* (010)-oriented Tl2Ag2GeTe4 surface in Fmm2, No. 42: DFT (r2SCAN) ionization energy 4.58 eV
* CdSe (cadmium(II) selenide) in P4/nmm, No. 129, (001) slab: r2SCAN+rVV10 ionization energy 6.33 eV; vs experiment: CdSe (wurtzite, P63mc): ionisation energy = 6.62 eV (photothreshold)
* CsKSnS3 in C2/m, (010) surface: DFT (r2SCAN) ionization energy 5.45 eV
* (101)-oriented Cd2Ge2As3P surface in C2, No. 5: r2SCAN+rVV10 ionization energy 5.19 eV
* Cd3Ga2Te6 (cadmium gallium telluride) in C2, No. 5, (20-1) slab: r2SCAN+rVV10 ionization energy 5.12 eV
* (100)-oriented B1 scandium mononitride surface: r2SCAN+rVV10 ionization energy 3.74 eV
* (110)-oriented BaSnCl2F2 surface in P4mm, No. 99: DFT (r2SCAN) ionization energy 5.92 eV
* La2ZrO5 in Pnma, (101) surface: r2SCAN+rVV10 ionization energy 5.17 eV
* (110)-oriented spinel dizinc stannate surface in Fd-3m, No. 227: DFT (r2SCAN) ionization energy 6.38 eV; vs experiment: Zn2SnO4 (Fd-3m): ionisation energy = 7.94 eV
* LiPbInO4 (lithium lead indium oxide) in Imma, No. 74, (110) slab: r2SCAN+rVV10 ionization energy 6.46 eV
* AgCdGaTe3 in C2221, (310) surface: r2SCAN+rVV10 ionization energy 5.33 eV
* AgHg2AlS4 (silver mercury aluminum sulfide) in I-42m, No. 121, (001) slab: r2SCAN+rVV10 ionization energy 5.77 eV
* (110)-oriented cation-ordered orthorhombic zinc titanium nitride surface: r2SCAN+rVV10 ionization energy 4.93 eV
* NaSH (sodium bisulfide) in P2_1/m, No. 11, (001) slab: r2SCAN+rVV10 ionization energy 5.12 eV
* Ge2Te3 in P-3, (0001) surface: DFT (r2SCAN) ionization energy 5.40 eV
* (010)-oriented arsenopyrite-type FeSbS surface, no spin: r2SCAN+rVV10 ionization energy 4.88 eV
* GaAlO3 in Pna21, (010) surface: DFT (r2SCAN) ionization energy 7.42 eV
* PbTi2O6 (lead titanium oxide) in Pbcn, No. 60, (311) slab: DFT (r2SCAN) ionization energy 7.33 eV
* Rb3PS4 in Pnma, (010) surface: r2SCAN+rVV10 ionization energy 3.80 eV
* Sr3Ga2O6 (strontium gallium oxide) in P2_1, No. 4, (001) slab: DFT (r2SCAN) ionization energy 5.07 eV
* (100)-oriented Sc3AsTe3 surface in I4_132, No. 214: r2SCAN+rVV10 ionization energy 4.92 eV
* (0001)-oriented Ge3As2Te6 surface in R-3m, No. 166: r2SCAN+rVV10 ionization energy 4.61 eV
* BaNdCuTe3 (barium neodymium copper telluride) in Cmcm, No. 63, (130) slab: DFT (r2SCAN) (remark: 4f levels left out) ionization energy 4.24 eV
* BiCrO3 in Pnma, (100) surface: DFT (r2SCAN) ionization energy 4.99 eV